Simulation summary

When the band of the Hf-O stretch of O bonded to two Hf (one mode per cell) at the reacting site after the step O-H* + O-HfCl3* → (O)2HfCl2* + HCl (earlier: HfCl4 binds at O-H and loses Cl as HCl) on hydroxylated monoclinic HfO2(-111), with 2.3 terminal OH and 2.3 bridging OH per nm² (1.3 nm² cell) is calculated with rev-vdW-DF2 (remark: not checked against measurements; the product may have lower forms; less sure, as it couples to atoms that were held), the infrared band strength per cell for out-of-plane polarisation is 19 km/mol.
When an H atom (neighbours Zn at 1.87 Å (which has 3 O), In at 1.92 Å (5 O), Zn at 1.93 Å (4 O); nearest O at 2.52 and 2.63 Å) at interstitial H (charge -1; as H on metal; nearest metals Zn at 1.9 Å, In at 1.9 Å, Zn at 1.9 Å, Zn at 3.2 Å and Zn at 3.2 Å) in amorphous In-Zn mixed oxide with a molar In-to-Zn ratio of 1:2 is calculated with LAK on r2SCAN geometries (remark: such values missed their lab check, which had only other elements; a learned potential made the glass; usually not the lowest form at this charge; includes a lasting rearrangement of the glass; the sign means little, as η is near 1), the ²H quadrupole coupling constant C_Q is 0.033 MHz and the asymmetry parameter η of the electric field gradient tensor is 0.92.
We ran r2SCAN+rVV10 with HSE06 band edges on a Bi dopant on a Se site in rock-salt lead selenide (at the chemical-potential limit giving the lowest formation energy, Δμ(Bi) = 0 eV, Δμ(Se) = -1.33 eV (elemental references)) (remark: not checked against measurements) and found that its defect formation energy at the valence band maximum (q = -1) is 1.12 eV and its defect formation energy at mid-gap is 0.76 eV.
We ran ωB97X-D3(BJ) on the reactant complex of the gas-phase reaction CoCp(CO) + Si(OOH)(OSiH3)3 → CoH(OOSi(OSiH3)3)Cp(CO) (triplet; second reactant: a molecular model of a hydroperoxide; surface modeled: silica) and found that its r_H–O (bond cleaved in the reaction) is 0.98 Å, its Mayer bond order of the H–O bond broken in the reaction is 0.92, its cobalt–hydrogen distance for the bond that the reaction forms is 2.73 Å, its Mayer bond index of the Co-H bond that the reaction creates is 0.00, its cobalt–oxygen distance for the bond that the reaction forms is 3.08 Å and its Mayer bond index of the Co-O bond that the reaction creates is 0.00.